| Formula | Space group | System | Functional | ΔE_N* (r2SCAN) [eV] |
|---|---|---|---|---|
| rhombohedral TiV₂Ru₅Ge₂ | R3̄m, rhombohedral | (0001)-oriented surface | DFT (r2SCAN) | -1.52 |